First-principles data

formula & space group & system & expt. & theory & remark & electron affinity (EA) [eV] \\
\hline
monoclinic In$_{6}$P$_{5}$As(100) slab & C2 & thickness t = 18.8 Å & - & HSE06 & - & 4.03 \\
trigonal LaCu$_{2}$InO$_{4}$(11$\bar{2}$0) slab & P$\bar{3}$m1 & thickness t = 3.6 Å & - & HSE06 & - & 2.62 \\
Cd₅SSeTe₃(010) surface & Cm & 8.9 Å film & - & HSE06 & - & 3.76 \\
orthorhombic CdHgTe$_{2}$(001) slab & Pnma & thickness t = 12.0 Å & - & HSE12s & - & 3.63 \\
HfTiS2Se2 & C2/m & sheet, 1 layer & - & LDA & - & 5.68 \\
orthorhombic SnSiO$_{4}$(010) slab & Cmmm & thickness t = 12.9 Å & - & PBEsol+D3(BJ) & - & 5.66 \\
orthorhombic Tl$_{2}$TiO$_{3}$(100) slab & Pnma & thickness t = 18.9 Å & - & PBEsol & - & 3.12 \\
CdF2 & P42/mnm & (110) surface, 10.8 Å film & CdF2 (fluorite, Fm-3m): electron affinity 4 eV (single crystal, photoemission yield) & PBEsol & - & 5.47 \\
rhombohedral TlO$_{3}$Cl(11$\bar{2}$0) slab & R3m & thickness t = 8.9 Å & - & PBEsol & - & 2.58 \\
monoclinic V$_{2}$Pt$_{3}$S$_{3}$Se$_{7}$ & Cm & atomically thin sheet, 2 monolayers & - & rVV10 & doubtful & 5.16 \\
rhombohedral Cd$_{4}$ZnO$_{5}$(11$\bar{2}$0) slab & R3m & thickness t = 7.0 Å & - & HSE06 & - & 4.63 \\
CdGaSbSe & R3m & (11-20) surface, 19.4 Å film & - & HISS+SOC & - & 3.86 \\